Formula  Case  Method  Remark  Energetically favoured charge state with E$_{F}$ at the top of the Si$_{0.75}$Ge$_{0.25}$ valence band [e]  Favored charge state under n-type-limit conditions, E$_{F}$ = E$_{C}$ of Si$_{0.75}$Ge$_{0.25}$ [e]
a Ge dangling bond (backed by two Si and one Ge) near the interface of SiO2 on relaxed Si0.75Ge0.25(001)  0.9 Å into the Si0.75Ge0.25 from interface 1  TASK  one site in one model; shallow levels aren't counted  0.00  -1